DFT results

crystal, symmetry, case, theory, result
Be2TeSe, P-4m2, -, r2SCAN+rVV10, net magnetization 0.00 μ_B/atom
C4NbTi3, Pm-3m, spin-orbit: if heavy, r2SCAN, "electrical resistivity of a square nanowire 8 nm wide at 300 K (r2SCAN, with any SOC correction) 23.1 μΩ cm"
Be2Se3Zn, Cc, -, "AMSET without the carriers' screening of phonons (r2SCAN's bands fitted to HSE06's, with spin-orbit coupling)", "hole mobility at 900 K (AMSET) 12 cm² V⁻¹ s⁻¹; AMSET-calculated p-type power factor maximized over carrier concentration at 900 K 15.5 μW/(cm K²); p-type Seebeck coefficient S (10¹⁹ cm⁻³, 900 K, AMSET) 461 μV/K; p-type zT_max at 900 K for an assumed κ_lat 0.81; AMSET hole mobility along the second-best axis at 900 K 12 cm² V⁻¹ s⁻¹; hole POP scattering rate at 900 K (undoped crystal) 182.8 per ps"
AgAlSTe, Cc, -, r2SCANh, formation energy -0.69 eV atom⁻¹